{"formula": "VSi4", "sg": "Im-3m", "xc": "r2SCAN", "formation energy per atom [eV per atom]": 0.09}
{"formula": "TaWMoS6", "sg": "Cm", "xc": "LDA", "remark": "doubtful: it includes the strain energy of another functional's geometry", "formation energy per atom [eV per atom]": -1.20}
{"formula": "AsIn3Sb2", "sg": "P-3m1", "case": "ordered P-3m1 structure with 17% unlike-atom pairs", "xc": "r2SCAN", "formation energy per atom [eV per atom]": -0.08}
{"formula": "Nb2O8VW", "sg": "Cmmm", "xc": "PBEsol", "remark": "not the ground state; doubtful", "formation energy per atom [eV per atom]": -2.40}
{"formula": "ordered Mg0.5Hg0.5Se", "sg": "P-6m2", "xc": "LDA", "formation energy per atom [eV per atom]": -0.63}
{"formula": "GaO3Sc", "sg": "Pmn21", "xc": "LDA", "remark": "doubtful: it includes the strain energy of another functional's geometry", "formation energy per atom [eV per atom]": -2.77}
{"formula": "CaGeO7SiTi", "sg": "P1", "xc": "HSE06", "formation energy per atom [eV per atom]": -2.80}
{"formula": "NpP (neptunium phosphide)", "sg": "P63/mmc", "xc": "r²SCAN-L", "remark": "doubtful: it relaxed to a cell whose proportions differ from the given one's by over 8%", "formation energy per atom [eV per atom]": -1.28}
{"formula": "ordered La4PTe2Se0.5S0.5", "sg": "C2/m", "xc": "HSE06", "formation energy per atom [eV per atom]": -1.99}
{"formula": "Ba2PbS3", "sg": "P-3m1", "xc": "PBEsol+D3(BJ)", "formation energy per atom [eV per atom]": -1.92}
{"formula": "C2CrMo3N2", "sg": "P3m1", "xc": "r2SCAN", "formation energy per atom [eV per atom]": -0.29}
{"formula": "Sr3CaZn4O8", "sg": "Pm", "xc": "vdW-DF2", "remark": "doubtful: it includes the strain energy of another functional's geometry", "formation energy per atom [eV per atom]": -2.60}
{"formula": "C2Hf4PbSe", "sg": "P-6m2", "xc": "r²SCAN+SOC", "remark": "doubtful: it includes the strain energy of another functional's geometry", "formation energy per atom [eV per atom]": -1.05}
{"formula": "As6MoNb2", "sg": "C222", "xc": "r2SCAN", "formation energy per atom [eV per atom]": -0.14}
{"formula": "AlSr3", "sg": "P4/mmm", "xc": "r²SCAN+D3(BJ)", "remark": "doubtful: it includes the strain energy of another functional's geometry", "formation energy per atom [eV per atom]": -0.05}
{"formula": "Al3C3HfSi", "sg": "R3m", "xc": "MACE-MPA-0 (machine-learned potential)", "formation energy per atom [eV per atom]": -0.09}